Calculated properties

1. La3V2N6 (I4/mmm), dilute-limit Ir incorporation: r2SCAN (remark: it replaces V) heat of solution at saturation 0.96 eV, change of volume 1.2 Å³ per solute atom
2. Cu2GeS3 (copper germanium sulfide) (Imm2), dilute N_S: r2SCAN heat of solution at saturation 1.22 eV, change of volume -18.9 Å³ per solute atom